DFT results

| Compound | Symmetry | Case | Theory | Remark | Result |
|---|---|---|---|---|---|
| TiSnO<sub>4</sub> (titanium tin oxide) | P6<sub>3</sub>mc, #186 | - | SCAN | doubtful: it includes the strain energy of another functional's geometry | formation energy per atom -2.31 eV/atom |
| HgBr (mercury bromide) | I4/mmm, #139 | +2.25% shear strain between [110] and [001] | LDA | - | hole effective mass (harmonic mean over directions) 0.662 mₑ |